First-principles data

We ran r2SCAN+SOC on the In_Au defect (5-fold site) in La2PdAu3Ge4 in P4mm, tetragonal (1 of 12 replaced) (remark: doubtful: it includes the strain energy of another functional's geometry) and found that its substitution energy is 0.95 eV.
We ran PET-MAD-S 1.6 (machine-learned potential) on a (110)-oriented ScPtAgIn surface in F-43m, cubic (9.3 Å slab) and found that its surface energy is 1.12 J/m².
When the Si_Al defect in ZrNbAlC in P-3m1, trigonal (1 of 8 replaced) is calculated with DFT (PBEsol), the density of states within about 0.4 eV of the Fermi level is 0.375 states/eV per atom.
We ran r2SCAN+rVV10 on a (11-20)-oriented CoRhF6 surface in R-3, rhombohedral (5.0 Å slab) and found that its electron affinity is 7.36 eV.